a shorted capacitor of polar (Pca21) ZrO2 (111) between Ru(0001) electrodes (6 cation planes thick, hcp Ru strained to fit the film, abrupt single-domain model, polarization counted from cubic fluorite, with 1 O added for each outermost cation at its top interface, polarized away from the top interface) was studied in PBEsol with a finer k-mesh on r²SCAN+rVV10 geometries (remark: not checked against measurements; includes any change in the interface's reconstruction), where its ΔE vs. stoichiometric interface (ref. O2, 0 K, no correction) equals -2.27 eV per O added.
ferroelectric orthorhombic (Pca2_1) Hf0.5Zr0.5O2(111) sandwiched between short-circuited Rh(111) electrodes (6 cation planes thick, ordered alloy, fcc Rh strained to fit the film, abrupt single-domain model, polarization counted from cubic fluorite, with 1 O added for each outermost cation at its top interface, polarized away from the top interface) was studied in r²SCAN+rVV10 (remark: not checked against measurements; includes any change in the interface's reconstruction), where its ΔE vs. stoichiometric interface (ref. O2, 0 K, no correction) equals -1.53 eV per O added.
Within r²SCAN+rVV10, the Ru/o-HfO2/Ru stack in short circuit ((111)-oriented Pca2_1 film, (0001)-oriented metal) (6 cation planes thick, hcp Ru strained to fit the film, abrupt single-domain model, polarization counted from cubic fluorite, with 1 O added for each outermost cation at its top interface, polarized toward the top interface) (remark: not checked against measurements; includes any change in the interface's reconstruction) is found to have a ΔE vs. stoichiometric interface (ref. O2, 0 K, no correction) of -2.77 eV per O added.
Within RPBE on r²SCAN+rVV10 geometries, the TaN/o-Hf0.5Zr0.5O2/TaN stack in short circuit ((001)-oriented Pca2_1 film, Ta-terminated (111) electrodes) (8 cation planes thick, ordered alloy, rock-salt TaN strained to fit the film, abrupt single-domain model, polarization counted from cubic fluorite, with 1 O added for each outermost cation at its top interface, polarized toward the top interface) (remark: not checked against measurements; an electrode reconstructed; an electrode reconstructed in the reference capacitor; includes any change in the interface's reconstruction) is found to have a ΔE vs. stoichiometric interface (ref. O2, 0 K, no correction) of -3.85 eV per O added.